* GaAl3N4 (Cm), +1% biaxial strain in the (001) plane: GGA-PBEsol maximum first-shell bond length around gallium 1.961 Å, lattice strain perpendicular to the (001) planes -0.717 %
* monoclinic ordered GaAs0.75P0.25 (Cm, No. 8), (001) biaxial strain, ε = -2%: GGA-PBEsol maximum first-shell bond length around gallium 2.440 Å, lattice strain perpendicular to the (001) planes 1.431 %
* orthorhombic Ga3AlN2As2 (Cmm2, No. 35), (001) biaxial strain, ε = -0.5%: GGA-PBEsol maximum first-shell bond length around gallium 2.064 Å, lattice strain perpendicular to the (001) planes 0.601 %
* orthorhombic InGaSeTe (Fmmm, No. 69): r²SCAN maximum first-shell bond length around gallium 2.645 Å
* orthorhombic copper(I) gallium oxide (Cmc21, No. 36), -0.8% [001] uniaxial strain: rev-vdW-DF2 maximum first-shell bond length around gallium 1.996 Å, mean transverse normal strain 0.214 %
* monoclinic ordered In0.5Ga0.5P (Cm, No. 8), at 2 GPa: GGA-PBEsol maximum first-shell bond length around gallium 2.367 Å, volume strain εV -2.490 %
* monoclinic InGa2Al3As6 (Cm, No. 8), (001) biaxial strain, ε = -1.5%: GGA-PBEsol maximum first-shell bond length around gallium 2.486 Å, lattice strain perpendicular to the (001) planes 0.844 %
* GaAlO3 (Cm), +1.6% uniaxial strain along [001]: GGA-PBEsol maximum first-shell bond length around gallium 2.051 Å, mean transverse normal strain -0.540 %
* monoclinic YGaAlN3 (Cm, No. 8), +3% [100] uniaxial strain: GGA-PBE maximum first-shell bond length around gallium 2.005 Å, mean transverse normal strain -1.012 %
* monoclinic In2AlGaN4 (Cm, No. 8), (100) biaxial strain, ε = -0.5%: GGA-PBEsol maximum first-shell bond length around gallium 2.011 Å, lattice strain perpendicular to the (100) planes 0.333 %
* Ga2AlN3 (Cm), -0.75% biaxial strain in the (001) plane: GGA-PBEsol maximum first-shell bond length around gallium 1.959 Å, lattice strain perpendicular to the (001) planes 0.566 %
* orthorhombic InGaAlSb3 (Imm2, No. 44), +0.5% [001] uniaxial strain: GGA-PBEsol maximum first-shell bond length around gallium 2.675 Å, mean transverse normal strain -0.166 %
* Ga2AsCl (Pmn21): GGA-PBEsol maximum first-shell bond length around gallium 2.815 Å
* monoclinic GaAl2P3 (Cm, No. 8), +3% [001] uniaxial strain: GGA-PBE maximum first-shell bond length around gallium 2.441 Å, mean transverse normal strain -0.508 %
* monoclinic SbGaSe2Te (Cm, No. 8), +1.2% [001] uniaxial strain: PBE+D3(BJ) maximum first-shell bond length around gallium 2.821 Å, mean transverse normal strain -0.454 %
* orthorhombic ordered In0.75Ga0.25P (Amm2, No. 38), (001) biaxial strain, ε = -0.75%: GGA-PBEsol maximum first-shell bond length around gallium 2.426 Å, lattice strain perpendicular to the (001) planes 0.795 %